Task: estimate the ωB97X-D3(BJ) result for gaseous WO2(OiPr)2⁻ (doublet, anion of: diisopropoxodioxotungsten).
Answer: lowest Hirshfeld spin population on one isopropoxo ligand 0.08 and highest Hirshfeld spin population on one isopropoxo ligand 0.09